DFT results

a free-standing (001) film of 6 cation layers cut from polar orthorhombic (Pca21) HfO2, polar axis c, at +1.5% biaxial strain, bare, faces named by its polarization as cut by r2SCAN on r2SCAN+rVV10 geometries (remark: not checked against measurements) → relative energy of the identically strained bulk counterpart (unstrained monoclinic P21/c bulk taken as zero) 77.1 meV per cation
a free-standing (100) film of 6 cation layers cut from non-polar orthorhombic (Pbcn) Hf0.5Zr0.5O2, indexed on a 4.9 × 5.7 × 5.2 Å cell, Hf and Zr in alternate planes, at -1.5% biaxial strain, bare by r2SCAN on r2SCAN+rVV10 geometries (remark: not checked against measurements) → relative energy of the identically strained bulk counterpart (unstrained monoclinic P21/c bulk taken as zero) 120.8 meV per cation
substrate-free ZrO$_2$ film with a thickness of 8 cation layers, cut parallel to the (110) plane of the polar Pca21 crystal, polar axis c, at -3% biaxial strain, bare by one-shot HSE06 on r2SCAN+rVV10 orbitals and geometries (remark: not checked against measurements) → relative energy of the identically strained bulk counterpart (unstrained monoclinic P21/c bulk taken as zero) 143.7 meV per cation